Computed values

We ran WC on Ti2ZrY3N6 (C2/m) and found that its density of states within about 0.4 eV of the Fermi level is 0.321 states/eV per atom. We ran HSE12s on NiCuYB2C (I-4m2) and found that its density of states within about 0.2 eV of the Fermi level is 0.358 states/eV per atom. We ran GAM on Ag5Pt (Pmmm) and found that its volume is 18.5 Å³ per atom. When tantalum phosphide (I41md) (+1.6% isotropic strain within the (001) plane) is calculated with Hartree-Fock+SOC, the energy relative to the unstrained cell is 11.80 meV/atom and the mean in-plane stress, positive in tension is 7.036 GPa. When CGe4Si (P3m1) is calculated with GFN1-xTB (tight binding), the shear modulus (Hill average) is 13.34 GPa, the Young's modulus (Hill average) is 38.13 GPa, the elastic constant C11 is 104.7 GPa, the elastic constant C12 is 97.92 GPa, the elastic constant C13 is 59.31 GPa and the elastic constant C33 is 165.6 GPa. When Cu2Cd2Ca3As4 (P-3m1) is calculated with HSE, the computed band gap is 0.91 eV. We ran r2SCAN+D3(BJ) on Nb2S3Se (Pm) and found that its volume is 20.1 Å³ per atom. When LaGeN2F (Cmcm) (-2.4% [100] uniaxial strain, lateral dimensions fixed) is calculated with PET-OMat-S (machine-learned potential), the lowest optical phonon at the zone centre (negative if imaginary) is 61.37 cm⁻¹. We ran r²SCAN on AlRu2Si (Fm-3m) (+0.5% axial strain in the [110] direction) and found that its computed band gap is 0.00 eV. We ran r2SCAN+D4 on Rb2Cs2ThO4 (C2/m) (remark: doubtful) and found that its hole mass (harmonic mean over directions) is 2.245 m_e. When Cu4FeS4 (I-42m) (+2% axial strain in the [001] direction) is calculated with HSE, the density of states within about 0.2 eV of the Fermi level is 0.266 states/eV per atom, the spin polarisation near the Fermi level is 91.95 %, the largest spin moment on one atom is 3.606 μB, the energy relative to the unstrained cell is 1.278 meV/atom and the uniaxial stress, positive in tension is 1.174 GPa. When SnCoBa2 (R3m) is calculated with r2SCAN+rVV10, the net magnetic moment is 0.25 μB per atom. When MgCdZnS3 (P3m1) is calculated with r²SCAN, the formation energy is -1.12 eV per atom. When PtPdTe10 (P-1) is calculated with BEEF-vdW, the density of states within about 0.4 eV of the Fermi level is 0.459 states/eV per atom and the energy of mixing from PtTe5 and PdTe5 in the C2/m structure is -0.134 meV/atom. When Hg2SeTe (R3m) (+3% isotropic strain within the (11-20) plane) is calculated with PET-OMat-S (machine-learned potential) (remark: without LO-TO splitting), the highest zone-center phonon frequency is 145 cm⁻¹. When Sr2GeTe5 (Cm) is calculated with GGA-PBEsol, the density is 5.547 g/cm³, the mean distance to the nearest neighbour is 2.916 Å, the lattice constant a is 8.320 Å, the lattice constant b is 11.19 Å, the lattice constant c is 7.052 Å and the β of the conventional cell is 126.1 °. We ran WC on Mg2NiRh (P4/mmm) and found that its density of states within about 0.2 eV of the Fermi level is 0.411 states/eV per atom and its mean Fermi velocity is 5.065 10⁵ m/s. We ran GGA-PBEsol on YScC (P2/m) (+2.4% uniaxial strain along [010]) and found that its density of states within about 0.2 eV of the Fermi level is 0.939 states/eV per atom, its energy relative to the unstrained cell is 5.018 meV/atom and its uniaxial stress, positive in tension is 3.173 GPa. We ran GGA-PBEsol on LaYO3 (R-3) (remark: without LO-TO splitting) and found that its highest zone-center phonon frequency is 547 cm⁻¹. We ran rVV10 on AcF2I (P-3m1) (-2.4% [1-100] uniaxial strain, lateral dimensions fixed) and found that its lowest optical phonon at the zone centre (negative if imaginary) is 35.50 cm⁻¹. When IrRuHfSi2 (I-4m2) is calculated with HSE, the lowest optical phonon at the zone centre (negative if imaginary) is 71.02 cm⁻¹. When CoYH6 (R-3m) is calculated with rVV10, the elastic Debye temperature is 583.9 K. We ran HSE on IrN2 (P21/c) (+1.2% uniaxial strain along [010]) (remark: without LO-TO splitting) and found that its highest zone-center phonon frequency is 965 cm⁻¹. We ran MACE-MPA-0 (machine-learned potential) on TiRhCoNi (Pmmm) and found that its highest zone-centre vibration of the computed cell is 267.2 cm⁻¹ and its energy of mixing from TiRhCo2 and TiRhNi2 in the P4/mmm structure is -0.626 meV/atom. When Ni10FeMn (C2/m) is calculated with r2SCAN+rVV10, the formation energy is -0.11 eV per atom. We ran r²SCAN on InNa2PS4 (I-42m) and found that its volume is 24.7 Å³ per atom. We ran GGA-PBEsol on MgYPd2 (Fm-3m) and found that its formation energy is -0.78 eV per atom. We ran rMS-RPBEl on Zn2NbSi (P4/mmm) and found that its volume is 14.6 Å³ per atom. When InZnZrHf (P4mm) is calculated with r²SCAN, the density is 9.433 g/cm³, the mean distance to the nearest neighbour is 2.926 Å, the lattice constant a is 3.066 Å, the lattice constant c is 8.424 Å and the mean distance from the Zr site to its 12 nearest neighbours is 3.051 Å. When Cd3BeTeSe3 (R3m) is calculated with BEEF-vdW, the transverse speed of sound in a polycrystal is 1.851 km/s and the elastic Debye temperature is 202.8 K. When CrBa2SbO6 (Fm-3m) (-0.75% isotropic strain within the (111) plane) is calculated with HSE, the lattice constant a is 8.009 Å, the density is 7.040 g/cm³, the mean distance to the nearest neighbour is 2.156 Å, the shortest distance from Ba to its first shell of neighbours is 2.821 Å, the longest distance from Ba to its first shell of neighbours is 2.842 Å and the strain normal to the (111) plane is 0.402 %. When calcium peroxide (C2/c) is calculated with GGA-PBEsol, the elastic Debye temperature is 547.9 K.